First-principles data

vdW-DF2 run on NiMoH6 [R-3m] finished: density of states N(E) averaged over approximately EF ± 0.2 eV = 0.471 states/eV per atom
PET-OMat-S (machine-learned potential) run on Cr4FeCoAl6 [Amm2, no. 38] (remark: not the ground state) finished: heat of formation = -0.16 eV atom⁻¹
PET-MAD-S 1.6 (machine-learned potential) run on KInS [Cmcm, no. 63] (remark: without LO-TO splitting) finished: highest optical phonon frequency at Γ = 276 cm^-1
HSE06 hybrid DFT run on Pb2ScBiO6 [R-3, no. 148] finished: calculated lowest direct band-gap energy E_dir = 2.830 eV, hole effective mass mh* harmonically averaged over directions = 1.160 m₀
r2SCAN meta-GGA run on GeSi3 [P-4m2, no. 115], fixed SnSi3 cell finished: mean NN distance = 2.468 Å, mean distance between the germanium site and the 4 closest atoms = 2.495 Å
r2SCAN meta-GGA run on Pt2Zn4GaSi [P-6, no. 174] finished: D_calc = 10.15 g/cm³, mean NN distance = 2.510 Å, a-axis lattice constant = 7.268 Å, length of lattice vector c = 8.038 Å
PET-OMat-S (machine-learned potential) run on Mn2SbBi [R-3m, no. 166] finished: bulk modulus B = 63 GPa
BLYP run on Ag2CoSiTe4 [I-42m] finished: density of states N(E) averaged over approximately EF ± 0.2 eV = 0.542 states/eV per atom, spin polarization P close to the Fermi level = -54.18 %, maximum spin magnetic moment on a single atom = 2.092 Bohr magnetons